Computed values

Within HSE06, Mg_B-Si_B in cubic boron nitride (charge +1, spin 1/2, about Cs symmetry, nucleus: B with 4 N at 1.55 to 1.57 Å, 2.7 Å from the atom with the most spin) (remark: in a test radical the isotropic part was over 25% off the all-electron value) is found to have a principal ¹¹B hyperfine coupling constant of smallest magnitude of -2.98 MHz, a principal ¹¹B hyperfine coupling constant with the second-largest absolute value of -4.58 MHz, a boron-11 HFC principal value (largest in magnitude) of -5.42 MHz and a core spin-polarisation contribution to the ¹¹B Fermi contact term of 0.51 MHz.